Computed values

Formula & Space group & Functional & Volume per atom [Å^3/atom] \\
\hline
monoclinic MoTa5 & #10 & DFT (r2SCAN) & 17.6 \\